rhombohedral AlF3, O_F by DD-RSH-CAM (remark: the carriers may be the host's own; a charge may not be stable; the host's gap may be too wide; this method missed its lab check) → ε(2+/+) − Ev 2.82 eV, Ec − ε(2+/+) 12.70 eV